{"compound": "a-SiO₂ with OH:Si = 1:6 (Si₃₆O₇₅H₆ cell)", "system": "one NO molecule, at one cell's bottleneck, in a ring of 7 Si and 7 O atoms, centred 2.02 Å from the nearest atom of the undisturbed glass, closest contact O to H 2.38 Å", "method": "r²SCAN on r²SCAN+rVV10 geometries", "remark": "not checked against measurements; the glass is a bond-switching model; the search can miss sites where the gas takes an electron or reacts; the top is approximate, as no saddle converged", "E_a for permeation (highest transition state on the easiest route through the glass vs. the free gas) [eV]": 1.02, "overall diffusion barrier along the optimal minimum-energy path (MEP) through the glass, referenced to the lowest-energy site [eV]": 1.14}
{"compound": "silicon-rich hydrogenated amorphous silicon nitride (SiN:H) with 13% H (modelled as Si52N56H16)", "system": "one He atom, at one cell's bottleneck, in a ring of 6 Si and 6 N atoms, centred 1.89 Å from the nearest atom of the undisturbed glass, closest contact He to N 2.14 Å", "method": "r²SCAN+rVV10", "remark": "not checked against measurements; the glass is a bond-switching model", "E_a for permeation (highest transition state on the easiest route through the glass vs. the free gas) [eV]": 1.28, "overall diffusion barrier along the optimal minimum-energy path (MEP) through the glass, referenced to the lowest-energy site [eV]": 1.24, "zero-point vibrational energy correction to the permeation barrier height [eV]": 0.08}
{"compound": "amorphous TiSi2O6", "system": "one Kr atom, at one cell's bottleneck, in a ring of 4 Ti, 4 Si and 8 O atoms, centred 1.81 Å from the nearest atom of the undisturbed glass, closest contact Kr to O 2.78 Å", "method": "r²SCAN on r²SCAN+rVV10 geometries", "remark": "not checked against measurements; a learned potential made the glass; bonds of the glass change", "E_a for permeation (highest transition state on the easiest route through the glass vs. the free gas) [eV]": 2.31, "overall diffusion barrier along the optimal minimum-energy path (MEP) through the glass, referenced to the lowest-energy site [eV]": 2.35}
{"compound": "amorphous GeS2", "system": "one Kr atom, at one cell's bottleneck, in a ring of 12 Ge and 12 S atoms, centred 2.74 Å from the nearest atom of the undisturbed glass, closest contact Kr to S 3.21 Å", "method": "r²SCAN+rVV10", "remark": "not checked against measurements; a learned potential made the glass", "E_a for permeation (highest transition state on the easiest route through the glass vs. the free gas) [eV]": 0.34, "overall diffusion barrier along the optimal minimum-energy path (MEP) through the glass, referenced to the lowest-energy site [eV]": 0.65, "zero-point vibrational energy correction to the permeation barrier height [eV]": 0.01}
{"compound": "amorphous-phase ZrSiO₄", "system": "one triplet O2 molecule, at one cell's bottleneck, in a ring of 2 Zr, 3 Si and 5 O atoms, centred 1.89 Å from the nearest atom of the undisturbed glass, closest contact O to O 2.21 Å", "method": "PBE0-D3(BJ) on r²SCAN+rVV10 geometries", "remark": "not checked against measurements; a learned potential made the glass; the search can miss sites where the gas takes an electron or reacts", "E_a for permeation (highest transition state on the easiest route through the glass vs. the free gas) [eV]": 2.51, "overall diffusion barrier along the optimal minimum-energy path (MEP) through the glass, referenced to the lowest-energy site [eV]": 2.17}